DFT results

We ran r2SCAN shifted to the HSE06 gap on K2NaLaF6 in No. 14 and found that its optical absorption edge at 1 μm⁻¹ (direct transitions only) is 8.89 eV, its theoretical offset of the absorption onset above the band gap is 0.28 eV, its optical absorption edge at 10 μm⁻¹ (direct transitions only) is 9.30 eV, its direct optical absorption coefficient α at λ = 589 nm is 0.00 per μm and its maximum theoretical PV efficiency for a 0.5-micrometer-thick absorber (direct absorption only) is 0.0 %.

When C16H16BrF3O2 in No. 4 is calculated with r2SCAN+rVV10 shifted to the HSE06 gap, the optical absorption edge at 1 μm⁻¹ (direct transitions only) is 4.14 eV, the theoretical offset of the absorption onset above the band gap is 0.05 eV, the optical absorption edge at 10 μm⁻¹ (direct transitions only) is 4.17 eV, the direct optical absorption coefficient α at λ = 589 nm is 0.00 per μm and the maximum theoretical PV efficiency for a 0.5-micrometer-thick absorber (direct absorption only) is 0.0 %.

We ran r2SCAN shifted to the HSE06 gap with spin–orbit coupling on YBiBr6 in No. 5 and found that its optical absorption edge at 1 μm⁻¹ (direct transitions only) is 3.30 eV, its theoretical offset of the absorption onset above the band gap is 0.07 eV, its optical absorption edge at 10 μm⁻¹ (direct transitions only) is 3.34 eV, its direct optical absorption coefficient α at λ = 589 nm is 0.00 per μm and its maximum theoretical PV efficiency for a 0.5-micrometer-thick absorber (direct absorption only) is 2.2 %.

When RbAc2PaS6 in No. 146 is calculated with r2SCAN+rVV10 shifted to the HSE06 gap, the optical absorption edge at 1 μm⁻¹ (direct transitions only) is 3.56 eV, the theoretical offset of the absorption onset above the band gap is 0.25 eV, the optical absorption edge at 10 μm⁻¹ (direct transitions only) is 3.66 eV, the direct optical absorption coefficient α at λ = 589 nm is 0.00 per μm and the maximum theoretical PV efficiency for a 0.5-micrometer-thick absorber (direct absorption only) is 1.3 %.

When CuZnGe2O6 in No. 15 is calculated with r2SCAN shifted to the HSE06 gap, the optical absorption edge at 1 μm⁻¹ (direct transitions only) is 3.75 eV, the theoretical offset of the absorption onset above the band gap is 0.25 eV, the optical absorption edge at 10 μm⁻¹ (direct transitions only) is 4.38 eV, the direct optical absorption coefficient α at λ = 589 nm is 0.00 per μm and the maximum theoretical PV efficiency for a 0.5-micrometer-thick absorber (direct absorption only) is 0.3 %.

When BaMn2O3 in No. 71 is calculated with r2SCAN+U shifted to the HSE06 gap, the optical absorption edge at 1 μm⁻¹ (direct transitions only) is 3.35 eV, the theoretical offset of the absorption onset above the band gap is 0.67 eV, the optical absorption edge at 10 μm⁻¹ (direct transitions only) is 4.59 eV, the direct optical absorption coefficient α at λ = 589 nm is 0.00 per μm and the maximum theoretical PV efficiency for a 0.5-micrometer-thick absorber (direct absorption only) is 1.8 %.

We ran r2SCAN+rVV10 shifted to the HSE06 gap on TlInAl2Br8 in No. 148 and found that its optical absorption edge at 1 μm⁻¹ (direct transitions only) is 4.45 eV, its theoretical offset of the absorption onset above the band gap is 0.10 eV, its optical absorption edge at 10 μm⁻¹ (direct transitions only) is 4.63 eV, its direct optical absorption coefficient α at λ = 589 nm is 0.00 per μm and its maximum theoretical PV efficiency for a 0.5-micrometer-thick absorber (direct absorption only) is 0.0 %.

When C2H14Mn2N2O10P2 in P1 is calculated with r2SCAN+U+rVV10 shifted to the HSE06 gap, the optical absorption edge at 1 μm⁻¹ (direct transitions only) is 6.14 eV, the theoretical offset of the absorption onset above the band gap is 0.94 eV, the optical absorption edge at 10 μm⁻¹ (direct transitions only) is 7.76 eV, the direct optical absorption coefficient α at λ = 589 nm is 0.00 per μm and the maximum theoretical PV efficiency for a 0.5-micrometer-thick absorber (direct absorption only) is 0.0 %.

We ran r2SCAN+rVV10 shifted to the HSE06 gap on C17H14O6S in No. 2 and found that its optical absorption edge at 1 μm⁻¹ (direct transitions only) is 3.67 eV, its theoretical offset of the absorption onset above the band gap is 0.12 eV, its optical absorption edge at 10 μm⁻¹ (direct transitions only) is 4.00 eV, its direct optical absorption coefficient α at λ = 589 nm is 0.00 per μm and its maximum theoretical PV efficiency for a 0.5-micrometer-thick absorber (direct absorption only) is 0.6 %.

We ran r2SCAN+U+rVV10 shifted to the HSE06 gap on CoH10As4O16 in No. 2 and found that its optical absorption edge at 1 μm⁻¹ (direct transitions only) is 5.27 eV, its theoretical offset of the absorption onset above the band gap is 1.02 eV, its optical absorption edge at 10 μm⁻¹ (direct transitions only) is 6.32 eV, its direct optical absorption coefficient α at λ = 589 nm is 0.00 per μm and its maximum theoretical PV efficiency for a 0.5-micrometer-thick absorber (direct absorption only) is 0.0 %.

We ran r2SCAN shifted to the HSE06 gap on RbBaPO4 in No. 62 and found that its optical absorption edge at 1 μm⁻¹ (direct transitions only) is 7.34 eV, its theoretical offset of the absorption onset above the band gap is 0.38 eV, its optical absorption edge at 10 μm⁻¹ (direct transitions only) is 7.95 eV, its direct optical absorption coefficient α at λ = 589 nm is 0.00 per μm and its maximum theoretical PV efficiency for a 0.5-micrometer-thick absorber (direct absorption only) is 0.0 %.

When BaGeV2O8 in P-3 is calculated with r2SCAN shifted to the HSE06 gap, the optical absorption edge at 1 μm⁻¹ (direct transitions only) is 4.93 eV, the theoretical offset of the absorption onset above the band gap is 0.13 eV, the optical absorption edge at 10 μm⁻¹ (direct transitions only) is 5.13 eV, the direct optical absorption coefficient α at λ = 589 nm is 0.00 per μm and the maximum theoretical PV efficiency for a 0.5-micrometer-thick absorber (direct absorption only) is 0.0 %.

When BaSr2Ti2O7 in No. 139 is calculated with r2SCAN shifted to the HSE06 gap, the optical absorption edge at 1 μm⁻¹ (direct transitions only) is 4.01 eV, the theoretical offset of the absorption onset above the band gap is 0.67 eV, the optical absorption edge at 10 μm⁻¹ (direct transitions only) is 4.28 eV, the direct optical absorption coefficient α at λ = 589 nm is 0.00 per μm and the maximum theoretical PV efficiency for a 0.5-micrometer-thick absorber (direct absorption only) is 0.6 %.

When C18H16O2 in No. 14 is calculated with r2SCAN+rVV10 shifted to the HSE06 gap, the optical absorption edge at 1 μm⁻¹ (direct transitions only) is 3.82 eV, the theoretical offset of the absorption onset above the band gap is 0.26 eV, the optical absorption edge at 10 μm⁻¹ (direct transitions only) is 5.14 eV, the direct optical absorption coefficient α at λ = 589 nm is 0.00 per μm and the maximum theoretical PV efficiency for a 0.5-micrometer-thick absorber (direct absorption only) is 0.3 %.

When AgNiF3 in No. 167 is calculated with r2SCAN+U shifted to the HSE06 gap, the optical absorption edge at 1 μm⁻¹ (direct transitions only) is 4.64 eV, the theoretical offset of the absorption onset above the band gap is 0.64 eV, the optical absorption edge at 10 μm⁻¹ (direct transitions only) is 6.17 eV, the direct optical absorption coefficient α at λ = 589 nm is 0.00 per μm and the maximum theoretical PV efficiency for a 0.5-micrometer-thick absorber (direct absorption only) is 0.0 %.

We ran r2SCAN shifted to the HSE06 gap on triclinic WO3 and found that its optical absorption edge at 1 μm⁻¹ (direct transitions only) is 3.59 eV, its theoretical offset of the absorption onset above the band gap is 0.60 eV, its optical absorption edge at 10 μm⁻¹ (direct transitions only) is 3.99 eV, its direct optical absorption coefficient α at λ = 589 nm is 0.00 per μm and its maximum theoretical PV efficiency for a 0.5-micrometer-thick absorber (direct absorption only) is 1.3 %.

When Sr2PbCl6 in No. 136 is calculated with r2SCAN+rVV10 shifted to the HSE06 gap, the optical absorption edge at 1 μm⁻¹ (direct transitions only) is 5.58 eV, the theoretical offset of the absorption onset above the band gap is 0.00 eV, the optical absorption edge at 10 μm⁻¹ (direct transitions only) is 5.59 eV, the direct optical absorption coefficient α at λ = 589 nm is 0.00 per μm and the maximum theoretical PV efficiency for a 0.5-micrometer-thick absorber (direct absorption only) is 0.0 %.

We ran r2SCAN+rVV10 shifted to the HSE06 gap on K2CeDySe4 in No. 10 (remark: 4f levels left out) and found that its optical absorption edge at 1 μm⁻¹ (direct transitions only) is 2.93 eV, its theoretical offset of the absorption onset above the band gap is 0.16 eV, its optical absorption edge at 10 μm⁻¹ (direct transitions only) is 4.93 eV, its direct optical absorption coefficient α at λ = 589 nm is 0.00 per μm and its maximum theoretical PV efficiency for a 0.5-micrometer-thick absorber (direct absorption only) is 3.6 %.

We ran r2SCAN shifted to the HSE06 gap on K4YAc3O8 in R-3m and found that its optical absorption edge at 1 μm⁻¹ (direct transitions only) is 4.82 eV, its theoretical offset of the absorption onset above the band gap is 0.38 eV, its optical absorption edge at 10 μm⁻¹ (direct transitions only) is 5.38 eV, its direct optical absorption coefficient α at λ = 589 nm is 0.00 per μm and its maximum theoretical PV efficiency for a 0.5-micrometer-thick absorber (direct absorption only) is 0.0 %.

When CsCoSbCl6 in No. 149 is calculated with r2SCAN+U+rVV10 shifted to the HSE06 gap, the optical absorption edge at 1 μm⁻¹ (direct transitions only) is 3.48 eV, the theoretical offset of the absorption onset above the band gap is 0.00 eV, the optical absorption edge at 10 μm⁻¹ (direct transitions only) is 3.49 eV, the direct optical absorption coefficient α at λ = 589 nm is 0.00 per μm and the maximum theoretical PV efficiency for a 0.5-micrometer-thick absorber (direct absorption only) is 0.9 %.

When C12H11CdCl2N5O3 in No. 2 is calculated with r2SCAN+rVV10 shifted to the HSE06 gap, the optical absorption edge at 1 μm⁻¹ (direct transitions only) is 3.24 eV, the theoretical offset of the absorption onset above the band gap is 0.03 eV, the optical absorption edge at 10 μm⁻¹ (direct transitions only) is 3.41 eV, the direct optical absorption coefficient α at λ = 589 nm is 0.00 per μm and the maximum theoretical PV efficiency for a 0.5-micrometer-thick absorber (direct absorption only) is 2.6 %.

We ran r2SCAN+rVV10 shifted to the HSE06 gap on C8H14ClN3O4 in P-1 and found that its optical absorption edge at 1 μm⁻¹ (direct transitions only) is 4.89 eV, its theoretical offset of the absorption onset above the band gap is 0.14 eV, its optical absorption edge at 10 μm⁻¹ (direct transitions only) is 5.52 eV, its direct optical absorption coefficient α at λ = 589 nm is 0.00 per μm and its maximum theoretical PV efficiency for a 0.5-micrometer-thick absorber (direct absorption only) is 0.0 %.

When BaPaBr6 in C2/m is calculated with r2SCAN+rVV10 shifted to the HSE06 gap, the optical absorption edge at 1 μm⁻¹ (direct transitions only) is 4.45 eV, the theoretical offset of the absorption onset above the band gap is 1.24 eV, the optical absorption edge at 10 μm⁻¹ (direct transitions only) is 5.74 eV, the direct optical absorption coefficient α at λ = 589 nm is 0.00 per μm and the maximum theoretical PV efficiency for a 0.5-micrometer-thick absorber (direct absorption only) is 0.2 %.

We ran r2SCAN+rVV10 shifted to the HSE06 gap on Cs2Ag2SrBr6 in No. 12 and found that its optical absorption edge at 1 μm⁻¹ (direct transitions only) is 4.09 eV, its theoretical offset of the absorption onset above the band gap is 0.28 eV, its optical absorption edge at 10 μm⁻¹ (direct transitions only) is 4.83 eV, its direct optical absorption coefficient α at λ = 589 nm is 0.00 per μm and its maximum theoretical PV efficiency for a 0.5-micrometer-thick absorber (direct absorption only) is 0.0 %.